Calculated properties

Formula & Space group & System & Theory & Remark & Result \\
\hline
ZnSnGePAs & #1 & -2% biaxial strain in the (001) plane & optB88-vdW & - & electronic density of states near the Fermi level (within about 0.2 eV) 0.062 states/eV per atom \\
RhCo$_{4}$ & #87 & - & BEEF-vdW & - & electronic density of states near the Fermi level (within about 0.2 eV) 1.160 states/eV per atom; spin polarization near E$_{F}$ -71.08 %; highest spin magnetic moment among all atomic sites 1.734 μB \\
C$_{14}$H$_{8}$Fe$_{2}$N$_{6}$O$_{4}$S$_{4}$ & #2 & at 2 GPa & DFT (LDA) & doubtful & orientationally averaged effective hole mass (harmonic average) 3.944 m0 \\
Fe$_{2}$PtNi$_{9}$ & #65 & +3% uniaxial strain along [001] & DFT-PBEsol & - & magnetic moment per atom 0.9 μB per atom \\
V2OF5 & C2 & -2.4% biaxial strain in the (001) plane & DFT-PBEsol & - & magnetic moment per atom 0.4 μB per atom \\
Pt$_{2}$Ni$_{3}$CoAl$_{6}$ & #38 & - & DFT-r2SCAN & - & magnetic moment per atom 0.1 μB per atom \\
Fe$_{5}$Sn & #123 & - & DFT-PBEsol & without LO-TO splitting & top zone-centre optical mode 300 cm^-1 \\
YCo$_{2}$Sb$_{2}$ & #139 & - & DFT-HSE06 & - & computed electronic band gap 0.0 eV \\
In6O3N2 & C2/m & - & SevenNet-l3i5 (machine-learned potential) & without LO-TO splitting & top zone-centre optical mode 431 cm^-1 \\
PoSe$_{3}$ & #229 & +1.5% biaxial strain in the (001) plane & MS0 & - & electronic density of states near the Fermi level (within about 0.2 eV) 0.576 states/eV per atom; mean magnitude of the group velocity on the Fermi surface 12.47 10⁵ m/s; avg. in-plane stress (+ = tension) 1.883 GPa \\
TiV$_{5}$ & #65 & - & DFT-HSE06 & - & volume per atom 14 Å³ per atom \\
MnAl$_{6}$Ge$_{2}$ & #189 & on the lattice of MnAl6Sn2 & DFT-HSE06 & - & electronic density of states near the Fermi level (within about 0.2 eV) 0.316 states/eV per atom; spin polarization near E$_{F}$ 0.18 %; highest spin magnetic moment among all atomic sites 2.775 μB \\